Calculated properties

Calculations on an O vacancy with added 2 H near the interface of amorphous Al2O3 on amorphous InGa3Zn2O8 (4.9 Å into the amorphous InGa3Zn2O8 from interface 1) with r2SCAN (remark: one site in one model; a lower structure may be missing; the passivant doesn't stay bonded at the defect; a nearby site is lower; a lower state of another sort isn't counted; includes a wider rearrangement of the stack; an unsure charge correction; not checked against measurements) yield a binding energy (positive if bound) relative to 2 separate atoms of interstitial H 5.5 Å into the amorphous InGa3Zn2O8 (Fermi level at the VBM of amorphous InGa3Zn2O8) of -0.44 eV, a binding energy (positive if bound) relative to 2 separate atoms of interstitial H 5.5 Å into the amorphous InGa3Zn2O8 (Fermi level at mid-gap of amorphous InGa3Zn2O8) of -0.44 eV and a binding energy (positive if bound) relative to 2 separate atoms of interstitial H 5.5 Å into the amorphous InGa3Zn2O8 (Fermi level at the CBM of amorphous InGa3Zn2O8) of -0.44 eV.